Crystal  Symmetry  Functional  Remark  Magnetic moment [μB per atom]
tetragonal LaYGa2O6 (lanthanum yttrium gallium oxide)  I4_1, no. 80  DFT (r2SCAN)  -  0.0
monoclinic Mg5Fe3H20 (magnesium iron hydride)  Cm, no. 8  DFT (r2SCAN)  -  0.0
Ga2Se  P21/c  r2SCAN+rVV10  -  0.0
orthorhombic Ti2NiB2 (titanium nickel boride)  Cmmm, no. 65  DFT (r2SCAN)  the magnetic order is undecided  0.0
rhombohedral Sr9Nb7O24 (strontium niobium oxide)  R-3, no. 148  DFT (r2SCAN)  the magnetic order is undecided  0.0
orthorhombic intermetallic Fe2IrBe  Imma, no. 74  revTPSS  -  1.2
tetragonal BaCuO2 (barium copper oxide)  P4_2/mmc, no. 131  r2SCAN+U  -  0.0
monoclinic FeCrTi2Si2O10  C2, no. 5  r2SCAN+U  -  0.0